{"compound": "Pt4S3Se5", "space_group": "Cm", "system": "sheet, 2 layers", "method": "HSE06+D3", "calculated band gap [eV]": 1.2}